First-principles data

Crystal & Space group & System & Functional & Remark & Result \\
\hline
monoclinic hafnium oxide & P2$_{1}$/c & magnesium–zirconium complex (Mg$_{Hf}$–Zr$_{Hf}$), in the q = -2 charge state & r²SCAN & - & atoms-in-molecules (AIM) charge of one oxygen atom 3.0 Å from the defect's center -1.30 e; atoms-in-molecules (AIM) charge of one oxygen atom 3.1 Å from the defect's center -1.35 e; atoms-in-molecules (AIM) charge of one oxygen atom 3.3 Å from the defect's center -1.38 e; atoms-in-molecules (AIM) charge of one oxygen atom 3.7 Å from the defect's center -1.37 e; atoms-in-molecules (AIM) charge of one oxygen atom 3.8 Å from the defect's center -1.36 e; average Bader charge of 2 O atoms 4.1 Å from the defect center -1.36 e \\
pristine (0001) facet of hexagonal-phase La$_{2}$O$_{3}$ & - & surface O atom (bonded to La, and to C of the adsorbate; 1.8 Å above the adsorbate-free surface's top heavy atom) beside intact adsorbed Mo(CO)6, adsorbed at a surface density of 0.83 × 10¹⁴ per cm² & r2SCAN on r2SCAN+rVV10 geometries & a bond of the surface opens; a little less sure, as it converged slowly & Bader atomic charge q(O) in the core-hole final state, hole charge counted -0.75 e \\
α-cristobalite SiO2(101) with 4.9 single silanols per nm² & - & O atom (in C12H29O4Zr; bonded to H, C and Zr; donating an H bond to O) of reacted Zr(OiPr)4 (turned into C12H29O4Zr (with H from the slab, on O)), coverage 0.61 per nm² & r2SCAN on r2SCAN+rVV10 geometries & other products may be lower & ground-state q$_{Bader}$(O) -1.23 e; Bader atomic charge q(O) in the core-hole final state, hole charge counted -0.80 e; change in adsorbate Bader electron population from the ground state to the core-hole state (overestimates electron transfer) 0.09 \\